DFT results

We ran DFT-HSE06 on Au substituting for Hg in CdHgS2 (space group Pna21) (1 in 8) and found that its calculated highest occupied to lowest unoccupied eigenvalue gap is 0.000 eV.

We ran DFT-PBEsol on Nb2Ni6Ta5 (space group R-3m) and found that its C33 is 397.0 GPa, its C44 is 85.45 GPa, its Poisson's ratio ν_H in the Hill approximation is 0.305, its polycrystalline P-wave velocity is 5.303 km s⁻¹, its transverse sound velocity v_t of the polycrystalline aggregate is 2.810 km s⁻¹ and its θ_D from the mean sound velocity is 387.5 K.